CaIrGaAl3 (No. 51) was studied in r²SCAN, where its plasma frequency equals 3.99 eV, its rms Fermi velocity equals 6.60 ×10⁵ m/s, its resistivity times mean free path equals 21.7 ×10⁻¹⁶ Ω m², its lowest plasma frequency equals 3.15 eV, its highest plasma frequency equals 4.72 eV and its resistivity times mean free path along best axis equals 16.4 ×10⁻¹⁶ Ω m².
C2H8Li2N10O3 (No. 2) was studied in r2SCAN+rVV10, where its energy above hull equals 210 meV/atom, its cohesive energy equals 4.21 eV/atom and its density equals 1.73 g/cm³.